| formula | symmetry | functional | real dielectric function ε1(633 nm) | imaginary part of the dielectric function at 633 nm |
|---|---|---|---|---|
| trigonal TiTa3Ge2C2 | P3m1 | r2SCAN | 1.3 | 18 |
| Sr2Au3Ga4Bi | P-4m2 | r2SCAN | -7.4 | 18 |
| trigonal Hf3NbC2As2 | P3m1 | r2SCAN | 2.4 | 18 |
| orthorhombic Cu2InSn | Amm2 | r2SCAN | -20 | 25 |
| monoclinic ordered Sc3GeTe1.5Se0.5 | C2/m | r2SCAN | 5.4 | 13 |
| orthorhombic Mg6Au5Sn | Immm | r2SCAN | -30 | 12 |
| hexagonal YRhAg | P63/mmc | r2SCAN | 0.81 | 23 |
| orthorhombic Nb12RhPt3 | Pmmm | r2SCAN | -4.9 | 36 |